Calculated properties

compound	symmetry	method	result
indium sulfide bromide	Pmmn	r2SCAN	hole mass in the heaviest direction 34.53 mₑ; holes' distance to the next band at their edge 0.35 eV; electrons' least distance to the next band, among the states near their edge 0.00 eV; holes' least distance to the next band, among the states near their edge 0.28 eV; mean hole mass within the layers in r2SCAN 0.70 mₑ
NaLi2CaF5	Pmm2	r2SCAN	density 2.73 g/cm³; cohesive energy 4.59 eV/atom
Rb2KZrOF5	I4mm	r2SCAN	volume 19.2 Å³ per atom
SrTiCl6 (strontium titanium chloride)	R-3	HSE06	calculated least direct gap 3.49 eV